Simulation summary

## benzotriazole adsorbed on a free monolayer of MoS2, undissociated, 0.72 molecules/nm²
r2SCAN+rVV10 results
shortest nonbonded distance from adsorbate N to surface S: 3.27 Å